DFT results

| crystal | system | theory | remark | E − E(AbBcA BaCcB) [meV per unit cell] | interlayer distance between facing atomic planes [Å] |
|---|---|---|---|---|---|
| bilayer of α-In2Se3-type In2S3 (fourfold side up) on α-In2Se3-type In2S3 (fourfold side down) midway between AbBcA BaCcB and AbBcA CbAaC stacking | biaxial strain ε = -2%, site order: bottom to top, uppercase = anion | rev-vdW-DF2 | not checked against measurements; a layer's own planes slip at some shifts, so it may keep its form only by symmetry | 19.36 | 3.078 |
| a bilayer of α-In2Se3-type Al2Se3 (fourfold side up) on α-In2Se3-type Al2Se3 (fourfold side down) midway between AbBcA BaCcB and AbBcA CbAaC stacking | sites lettered from the bottom, anions in capitals | optB86b-vdW | not checked against measurements; sensitive to the choice of valence shells | 15.29 | 3.345 |